[r2SCAN+rVV10] TiCl2 (#194), (0001) surface plane: surface energy = 0.14 J m-2
[DFT (r2SCAN)] TaHfP2 (#194): E_form = -0.91 eV/atom
[r2SCAN+rVV10] NbSe2I2 (#12): net magnetic moment μ = 0.00 μB per atom
[DFT (r2SCAN)] Mo2ScLuC4 (#164): logarithmic moment ω_log of the Eliashberg spectral function at the r2SCAN level = 25.4 meV, defect-free London length λ_L with the r2SCAN functional = 71 nm, clean-limit coherence length (r2SCAN) = 5 nm, r2SCAN superconducting gap anisotropy on the Fermi surface = 30 %, r2SCAN product λ⟨ω²⟩ of EPC constant and mean square phonon frequency = 2132 meV², thermodynamic critical field H_c at 0 K = 585 mT
[hybrid DFT (HSE06)] Al2Ga2Au3CuTe8 (#3): net magnetic moment μ = 0.00 μB per atom
[rev-vdW-DF2] HfLiS2 (#194): net magnetic moment μ = 0.00 μB per atom
[DFT (r2SCAN)] V2Cu5NaS8 (#111): E_form = -0.79 eV/atom
[DFT-PBEsol] BeNd2O3 (#71): E_form = -2.70 eV/atom
[hybrid DFT (HSE06)] CdPdO3 (R-3): calculated band gap E_g = 2.48 eV
[r2SCAN+U] Cr2P2O7 (#15): calculated direct gap E_g^dir = 2.76 eV
[PBEsol with the coupling to phonons] Sc2Mg2O (Fd-3m): Sommerfeld constant γ = 7.05 mJ/(mol K²)
[DFT (r2SCAN)] Fe3Ni (P4/mmm), (110) surface: surface energy = 2.27 J m-2
[r2SCAN+rVV10] PbBaCs2Cl6 (#14): calculated direct gap E_g^dir = 4.80 eV
[r2SCAN+U] WLi4O5 (#2): E_form = -2.37 eV/atom
[optB86b-vdW] Zr2CH2 (P-3m1): E_form = -0.88 eV/atom
[DFT (r2SCAN)] TbInF4 (Cm), (11-1) surface: surface energy = 0.28 J m-2
[DFT (r2SCAN)] AlB3O6 (#176): ε_inf = 2.45, frequency of the lowest Γ-point optical mode = 86 cm-1, highest zone-centre phonon wavenumber with the longitudinal-optical (LO) correction = 1553 cm-1
[DFT (r2SCAN)] SmReCo (Imma): shear modulus μ = 46 GPa, Young's modulus of elasticity = 125 GPa
[DFT (r2SCAN)] IrLaCa2Sr (#123): volume = 38.9 A^3/atom
[r2SCAN+rVV10] XeF2 (#139), (310) surface plane: surface energy = 0.19 J m-2
[DFT (r2SCAN)] In8Zn3Ag6Eu2 (#166): crystallographic density D_x = 8.55 g/cm^3, E_compound − E_competing phases = 48 meV/atom, cohesive energy (E_coh) = 2.60 eV/atom, total density of states (TDOS) at E_F = 0.27 per eV per atom
[DFT (r2SCAN)] Al6Ba4O13 (#5): net magnetic moment μ = 0.00 μB per atom
[Boltzmann equation in PET-MAD, on a structure that the potential relaxed and DFT didn't] SnAl2Ga3KP6 (#156), temperature: 300: off-diagonal share of the lattice thermal conductivity at 300 K in an MLIP-based BTE calculation = 0.74 %, MLIP-BTE ratio of four-phonon to total scattering for heat-conducting modes at T = 300 K = 9.1 %, MFP below which phonons contribute 50% of κ_lat at 300 K (ML potential, BTE) = 52.5 nm, κ_lat (a axis, 300 K, MLIP-BTE) = 18.57 W/m·K, lattice thermal conductivity κ_b at 300 K from BTE calculations with an ML potential = 18.57 W/m·K, c-axis lattice thermal conductivity at 300 K from the Boltzmann transport equation with a machine-learned potential = 3.06 W/m·K
[hybrid DFT (HSE06)] CuFeSe2 (P-42m): calculated band gap E_g = 1.54 eV
[DFT (r2SCAN)] GaFeN2 (#33): shear modulus μ = 81 GPa, Young's modulus of elasticity = 212 GPa
[r2SCAN with the gap of HSE06, with independent particles] bixbyite-type Al2O3: largest principal refractive index in the long-wavelength limit = 1.70, effective single-oscillator energy = 14.5 eV
[DFT (LDA)] BiPb3InHg (#174): net magnetic moment μ = 0.00 μB per atom
[r2SCAN+rVV10] C12H9BNF5 (P1): crystallographic density D_x = 1.56 g/cm^3, E_compound − E_competing phases = 505 meV/atom, cohesive energy (E_coh) = 4.95 eV/atom
[DFT (r2SCAN)] Pb3O4 (#55): bulk elastic modulus = 43 GPa
[hybrid DFT (HSE06)] ZnMnS2 (Pna21): thermal-conductivity-weighted median phonon mean free path at 300 K from HSE06 BTE calculations = 248.9 nm, HSE06-BTE ratio of four-phonon to total scattering for heat-conducting modes at T = 300 K = 21.6 %
[DFT (r2SCAN)] Ga5Rh (#140): r2SCAN electron-phonon resistivity at 300 K in the lowest-resistivity direction = 51.40 μΩ·cm, resistivity ratio of the least conductive to the most conductive direction at the r2SCAN level = 1.52, r2SCAN electron-phonon resistivity at 77 K in the Ziman approximation = 12.93 μΩ·cm, r2SCAN relative temperature coefficient of the electron-phonon resistivity, d(ln ρ)/dT, at 300 K = 0.349 % per K, Drude relaxation time at 300 K (r2SCAN) = 4.4 fs, ħω_p (r²SCAN) = 4.07 eV
[DFT (r2SCAN)] ZnSi2PN5 (#4): shear modulus μ = 110 GPa, Young's modulus of elasticity = 270 GPa